DFT results

According to PBEsol ΔSCF on r2SCAN+rVV10 geometries, a surface Hf atom (bonded to 7 O; 1.5 Å below the adsorbate-free surface's top heavy atom) beside intact adsorbed O3 on hydroxylated monoclinic HfO2(-111), with 2.3 terminal OH and 2.3 bridging OH per nm² (coverage 0.76 per nm²) (remark: its lab check passed, but had no case like this; less sure for a transition metal in a compound) has a core-level Hf 4f7/2 binding-energy shift (relative to the substrate's own line) of 0.30 eV.